Simulation summary

formula  space group  system  method  result
PbWTe3  P-1  -  DFT-LDA  area-averaged γ of the equilibrium crystal shape (ECS) 0.28 J/m2; Wulff area ratio A_{hkl}/A_total for the dominant form 64 %; flatness of the equilibrium crystal shape 3.47; elongation of the Wulff shape 1.14; nanoparticle formation energy (size 5 nm) -0.093 eV/atom
rhombohedral RhAgS2  R3m  -  r2SCAN+rVV10  enthalpy of formation -0.42 eV/atom
tetragonal Al3Fe5B2  P4/mbm  -  r2SCAN meta-GGA  total magnetic moment per atom 0.00 μ_B/atom
orthorhombic CrNiO4(011) slab  Cmcm  -  HSE06, as a correction to r2SCAN+rVV10  ionisation potential at the HSE06 level 8.62 eV
MgP2  Pna21  -  r2SCAN meta-GGA  enthalpy of formation -0.48 eV/atom
Ti2MoTe2S4  R-3m  (0001) surface  r2SCAN+rVV10  workfunction 5.85 eV
monoclinic CdP2H  C2/c  neutral vacancy on the cadmium sublattice (VCd)  r2SCAN meta-GGA  change in net spin moment caused by a single vacancy 0.43 Bohr magnetons
W3TeS5  Cm  -  r2SCAN+rVV10  enthalpy of formation -0.76 eV/atom
InReN2  I-42d  -  HSE06 hybrid DFT  theoretical bandgap 0.00 eV
rhombohedral Pd5Ba6(0001) slab  R-3  -  r2SCAN meta-GGA  surface energy 0.26 J/m2
ZrInAl2  P4/mmm  (111) surface  r2SCAN meta-GGA  workfunction 4.28 eV
rhombohedral AcRaS2(10-17) slab  R-3m  -  r2SCAN meta-GGA  surface energy 0.58 J/m2